Computed values

* amorphous phase of Ta2O5, reaction Ta-O + H2S → Ta-SH + H-O of one molecule with one Ta-O bond, in the final state of the reaction at Ta in 6-fold O coordination, cleaving a typical 2.02 Å bond to O that linked 2 Ta at an angle of 167°: r2SCAN+rVV10 (remark: a learned potential made the glass; other bonds change too; the attacked bond doesn't fully break) internuclear distance r between the attacked tantalum and the leaving oxygen 2.30 angstrom, d(Ta–S) between the attacked atom and the S from the molecule 2.61 angstrom, r(S_mol···H_transferred) 3.79 angstrom, interatomic distance between the departing O and the migrating H 0.99 angstrom